crystal, symmetry, theory, result
ScRhSi, Pnma, r2SCAN, density 6.12 g/cm3; energy relative to competing phases -78 meV/atom; cohesive energy Ec 5.89 eV atom⁻¹; DOS(EF) 0.35 per eV per atom
Pb7LaGdTh7Cl48, P3, r2SCAN+rVV10, density 4.25 g/cm3; energy relative to competing phases 86 meV/atom; cohesive energy Ec 4.31 eV atom⁻¹
Tm6MgSb2, P-62m, r2SCAN, density 8.64 g/cm3; energy relative to competing phases 76 meV/atom; DOS(EF) 0.68 per eV per atom
LaAuO2, R-3m, r2SCAN, density 7.88 g/cm3; energy relative to competing phases 62 meV/atom; cohesive energy Ec 5.63 eV atom⁻¹
MoTeO6, P21/c, r2SCAN+U, density 5.49 g/cm3; energy relative to competing phases 13 meV/atom
perovskite BaZrS3, Pnma, r2SCAN, density 4.35 g/cm3; energy relative to competing phases -25 meV/atom; cohesive energy Ec 5.44 eV atom⁻¹
Mn4Sb2O9, P3c1, r2SCAN+U, density 5.75 g/cm3; energy relative to competing phases 17 meV/atom
Ni7CuGe2Si2, P-62m, r2SCAN, density 8.13 g/cm3; energy relative to competing phases 21 meV/atom; cohesive energy Ec 4.82 eV atom⁻¹; DOS(EF) 0.16 per eV per atom
Na6Nb5SbF36, P1, optB86b-vdW, density 3.36 g/cm3; energy relative to competing phases 46 meV/atom
PrIrSi, I41md, r2SCAN, density 9.39 g/cm3; DOS(EF) 0.423 per eV per atom
TiAu, P4/nmm, r2SCAN, density 11.97 g/cm3; energy relative to competing phases 64 meV/atom; cohesive energy Ec 4.47 eV atom⁻¹; DOS(EF) 0.70 per eV per atom
Bi3AsSe3, P21/m, r2SCAN+rVV10, density 7.49 g/cm3; energy relative to competing phases 59 meV/atom; cohesive energy Ec 2.95 eV atom⁻¹
Cu2Ga2Al4TeS9, P1, r2SCAN, density 3.47 g/cm3; energy relative to competing phases 52 meV/atom
Lu7ZrNiCuGe6, P-1, r2SCAN, density 9.51 g/cm3; energy relative to competing phases 103 meV/atom; cohesive energy Ec 4.99 eV atom⁻¹; DOS(EF) 0.62 per eV per atom
YBi2I3, P31m, r2SCAN+rVV10, density 4.89 g/cm3; energy relative to competing phases 155 meV/atom; cohesive energy Ec 3.23 eV atom⁻¹
MnGa2O4, Fd-3m, r2SCAN+U, density 5.68 g/cm3; energy relative to competing phases -48 meV/atom
Cd3Ga2Te2O12, I41/acd, r2SCAN, density 6.34 g/cm3; energy relative to competing phases 75 meV/atom; cohesive energy Ec 3.91 eV atom⁻¹
BaTa24Re10Ge4, P4/mmm, r2SCAN+rVV10, density 15.79 g/cm3; energy relative to competing phases 91 meV/atom; cohesive energy Ec 8.01 eV atom⁻¹; DOS(EF) 0.39 per eV per atom
NaZr3N4, R-3m, r2SCAN, density 5.76 g/cm3; energy relative to competing phases 23 meV/atom; cohesive energy Ec 6.33 eV atom⁻¹; DOS(EF) 0.17 per eV per atom
Lu2RuAl, P4/mmm, r2SCAN, density 10.00 g/cm3; energy relative to competing phases 56 meV/atom; cohesive energy Ec 5.15 eV atom⁻¹; DOS(EF) 0.53 per eV per atom
Mn4Ir5Au3Al2, P4mm, r2SCAN, density 14.69 g/cm3; energy relative to competing phases 77 meV/atom; cohesive energy Ec 5.21 eV atom⁻¹; DOS(EF) 0.47 per eV per atom
TiV4W8Hg2, C2/m, PBEsol, density 14.86 g/cm3; energy relative to competing phases 20 meV/atom; DOS(EF) 0.51 per eV per atom
Ta7V7MoO37(TeO3), Cm, r2SCANh, density 4.54 g/cm3; energy relative to competing phases 13 meV/atom
PbCu16Be7Ge8Te32, P1, HSEsol, density 6.04 g/cm3